## Ba4AsI2Cl in P2/m
r²SCAN+rVV10 results
mean Bader basin volume V_Bader of Ba: 31.1 Å^3
mean Bader basin volume V_Bader of As: 46.0 Å^3
mean Bader basin volume V_Bader of I: 50.9 Å^3
mean Bader basin volume V_Bader of Cl: 33.5 Å^3

## orthorhombic Mg₃Pd₂Cu in Cmmm
r2SCAN results
mean Bader basin volume V_Bader of Mg: 5.6 Å^3
mean Bader basin volume V_Bader of Pd: 27.0 Å^3
mean Bader basin volume V_Bader of Cu: 22.7 Å^3

## orthorhombic gadolinium dioxycarbonate (Gd₂O₂(CO₃)) in Ama2
r2SCAN results
mean Bader basin volume V_Bader of Gd: 14.5 Å^3
mean Bader basin volume V_Bader of C: 3.3 Å^3
mean Bader basin volume V_Bader of O: 13.8 Å^3

## triclinic C₁₃H₁₂CrO₅ in P-1
r²SCAN+rVV10 results
mean Bader basin volume V_Bader of Cr: 8.9 Å^3
mean Bader basin volume V_Bader of H: 6.3 Å^3
mean Bader basin volume V_Bader of C: 9.4 Å^3
mean Bader basin volume V_Bader of O: 17.0 Å^3

## tetragonal BaNi₄Au₈ in I4/mmm
r2SCAN results
mean Bader basin volume V_Bader of Ba: 21.2 Å^3
mean Bader basin volume V_Bader of Ni: 11.8 Å^3
mean Bader basin volume V_Bader of Au: 19.3 Å^3

## orthorhombic La₃Pd₂Zn₂Si₄ in Immm
r2SCAN results
mean Bader basin volume V_Bader of La: 21.7 Å^3
mean Bader basin volume V_Bader of Pd: 23.5 Å^3
mean Bader basin volume V_Bader of Zn: 15.6 Å^3
mean Bader basin volume V_Bader of Si: 20.8 Å^3

## Ca5Al2Bi6 in Pbam
r²SCAN+rVV10 results
mean Bader basin volume V_Bader of Ca: 15.4 Å^3
mean Bader basin volume V_Bader of Al: 14.5 Å^3
mean Bader basin volume V_Bader of Bi: 48.6 Å^3

## cubic Mn₂TiSn in Fm-3m
r2SCAN results
mean Bader basin volume V_Bader of Mn: 15.0 Å^3
mean Bader basin volume V_Bader of Ti: 12.3 Å^3
mean Bader basin volume V_Bader of Sn: 22.6 Å^3